Simulation summary

crystal  symmetry  method  remark  result
Ag₂MgSn₂Cl₈  P1̄  a search for surface states (r²SCAN+rVV10)  may differ on a face or cut of like energy  theoretical energy depth to which empty surface states extend into the bandgap 0.00 eV; theoretical extent of occupied surface states into the band gap 0.04 eV; theoretical combined extension of occupied and unoccupied surface states into the gap 0.04 eV
CdBeTe2  Cc  a search for surface states (r²SCAN+rVV10)  may differ on a face or cut of like energy  theoretical energy depth to which empty surface states extend into the bandgap 0.00 eV; theoretical extent of occupied surface states into the band gap 0.00 eV; theoretical combined extension of occupied and unoccupied surface states into the gap 0.00 eV
MgZnBe₂Te₄  P2/m  a search for surface states (r²SCAN)  may differ on a face or cut of like energy  theoretical energy depth to which empty surface states extend into the bandgap 0.02 eV; theoretical extent of occupied surface states into the band gap 0.25 eV; theoretical combined extension of occupied and unoccupied surface states into the gap 0.27 eV
Ag₄HgGe₂S₇  Cc  a search for surface states (r²SCAN)  a learned potential puts a cut that couldn't be used 0.13 J/m² lower  theoretical energy depth to which empty surface states extend into the bandgap 0.00 eV
Mg₃Be₄Te₇  C2  a search for surface states (r²SCAN+rVV10)  may differ on a face or cut of like energy  theoretical energy depth to which empty surface states extend into the bandgap 0.08 eV; theoretical extent of occupied surface states into the band gap 0.00 eV; theoretical combined extension of occupied and unoccupied surface states into the gap 0.08 eV
PoO2  Fm-3m  a search for surface states (r²SCAN)  the crystal distorts in a learned potential  theoretical energy depth to which empty surface states extend into the bandgap 0.18 eV; theoretical extent of occupied surface states into the band gap 0.00 eV; theoretical combined extension of occupied and unoccupied surface states into the gap 0.18 eV
HgCd₇Te₈  F4̄3m  a search for surface states (r²SCAN+rVV10)  -  theoretical energy depth to which empty surface states extend into the bandgap 0.00 eV; theoretical extent of occupied surface states into the band gap 0.00 eV; theoretical combined extension of occupied and unoccupied surface states into the gap 0.00 eV
MgBe₄Se₂S₃  P3m1  a search for surface states (r²SCAN+rVV10)  -  theoretical energy depth to which empty surface states extend into the bandgap 0.30 eV; theoretical extent of occupied surface states into the band gap 0.00 eV; theoretical combined extension of occupied and unoccupied surface states into the gap 0.30 eV